Within r2SCAN+rVV10, triclinic Hg7Si16O32Cl14 [P-1, #2] is found to have a volumetric mass density of 3.72 g/cm^3, an energy relative to competing phases of 37 meV atom⁻¹ and a cohesive energy of 5.12 eV atom⁻¹.
Within DFT (r2SCAN), NaAg2TaTe4 [P-42m] is found to have an atomic volume of 39.2 Å3/atom.
Within DFT (r2SCAN), trigonal SrMnTeO6 [P312, #149] is found to have a formation energy from the elements of -2.05 eV atom⁻¹.
monoclinic Ba2BiCoO6 [C2, #5] was studied in r2SCAN+U, where its net spin moment equals 0.00 Bohr magnetons per atom.